Task: estimate the HISS result for an Si-backed O dangling bond with its O replaced by F, near the amorphous-SiO$_2$/monolayer-MoS$_2$ interface (in the amorphous SiO$_2$, 3.4 Å away from interface 2) (remark: one site in one model; shallow levels aren't counted).
Answer: energetically favored charge state across the whole bandgap of monolayer (ML) MoS$_2$ 0.00 e